Simulation summary

We ran r2SCAN on Ge-doped Zn2SnO4 (P4122) with 3.12% of the Zn sites substituted (7.7×10²⁰ cm⁻³) (periodic array of neutral dopants, site beside 6 O, at the undoped r2SCAN lattice, site symmetry 2, no spin-orbit coupling) (remark: not checked against measurements; another form is close in energy, and other methods may prefer it) and found that its band velocity relative to the undoped band's (corrected for the array's band folding, at the Fermi surface) is 1.01, its spectral weight kept by the unfolded band (at the Fermi surface) is 94 %, its share of the band on Ge (at the Fermi surface) is 2.2 % and its share of the band on the replaced atom before doping (at the Fermi surface) is 0.5 %.
When the transition state of the gas-phase ligand exchange PtH2(CH3)Cp + AlH3 → PtH3Cp + AlH2(CH3) (singlet path, step 1 of 2) is calculated with ωB97X-D3(BJ), the magnitude of the imaginary frequency is 405 cm-1, the Pt-Al distance (additional bond between the two reactants) is 2.70 Å, the Pt-Al Mayer bond order (additional bond between the two reactants) is 0.30 and the total Hirshfeld charge on the first reactant's atoms is 0.24 e.
When Bi_In in In3AlAs4 [P-43m] (an ordered alloy) is calculated with DD-RSH-CAM, the zero phonon line (hole capture at charge 0) is 0.79 eV, the relaxation energy (hole capture at charge 0) is 0.11 eV, the emission peak if radiative (hole capture at charge 0) is 0.68 eV and the emission width at 300 K (hole capture at charge 0) is 0.18 eV.
We ran harmonic transition-state theory on RPBE//rev-vdW-DF2 on the elementary step *CH2C → *CHC + *H on the Ni/Si-terminated (010) facet of NiSi in the cell setting with b < a < c and found that its log10 of the forward rate constant in s⁻¹ (200 °C) is -1.0, its log10 of the forward rate constant in s⁻¹ (300 °C) is 1.5, its log10 of the forward rate constant in s⁻¹ (400 °C) is 3.3 and its log10 of the backward rate constant in s⁻¹ (300 °C, per site at unit coverages) is 7.1.